Calculated properties

Experimentally, TiO2 (rutile, P42/mnm) has an electron affinity of 4 eV (single crystal, derived from Au barrier height, assuming effective mass 9 m0, Au Schottky barrier). According to HSEsol, the (100) facet of rutile TiO2 (film 9.2 angstroms in thickness) has an electron affinity of 4.86 eV.

At the r2SCAN+rVV10 level, a sheet of BiSbTe3 (space group C2/m) (2 layers) shows an electron affinity of 4.31 eV.

At the HSE06+D3(BJ) level, the (10-11) surface of ilmenite-type NaNbO3 (space group R-3) (4.5 Å film) shows an electron affinity of 2.15 eV.

At the revPBE level, the (11-20) surface of In3P2Sb (space group P3m1) (6.5 Å film) shows an electron affinity of 4.28 eV.

In experiments on GaSe (phase not stated), the electron affinity is 3.35 eV. According to DFT (LDA), a two-dimensional (2D) nanosheet of β-GaSe (3 layers thick) has an electron affinity of 4.30 eV.

According to optB88-vdW, a sheet of Nb2SeS3Br4 (space group Cm) (2 layers) has an electron affinity of 4.37 eV.

According to DFT-PBEsol, a thin film exposing the (100) face of BiMgK (ca. 7 Å thick, in the ordered crystal's own setting, outermost K sites occupied by In) has an electron affinity of 4.37 eV.

According to DFT-HSE06, a substitutional Tl impurity at the Pb site in a sheet of PbI2 (1/12 substitution) has an electron affinity of 5.69 eV.